First-principles data

Task: estimate the BLYP result for monoclinic Ni₄Cu₃In₃ intermetallic (P2/m).
Answer: formation energy 0.13 eV atom⁻¹

Q: What does RPA@r²SCAN give for tetragonal ordered Hf₀.₅Ti₂.₅Ge₂ (P4/m)?
A: The formation energy is -0.65 eV atom⁻¹.